Cd4SeTe3 (P3m1), -2% biaxial strain in the (0001) plane / HSE06@PBE / calculated Eg (direct): 0.965 eV